First-principles data

protonolysis reaction WOCl3F(g) + HCl(g) → WOCl4(g) + HF(g) by ωB97X-D3(BJ) → W-Cl distance (new bond in the first product) 2.28 Å, W-Cl Mayer bond order (new bond in the first product) 1.10, Hirshfeld charge on the W in the first product 0.69 e, H-F distance (new bond in the second product) 0.93 Å, H-F Mayer bond order (new bond in the second product) 0.97
vapor-phase conversion of WO2Cl2 and SiH2I2 into WO2ClI and SiH2ClI by exchange of ligands by ωB97X-D3(BJ) → W-Cl distance (reacting bond in the first reactant) 2.25 Å, W-Cl Mayer bond order (reacting bond in the first reactant) 1.09, Hirshfeld charge on the W in the first reactant 0.78 e, Si-I distance (reacting bond in the second reactant) 2.41 Å, Si-I Mayer bond order (reacting bond in the second reactant) 1.18, Hirshfeld charge on the Si in the second reactant 0.24 e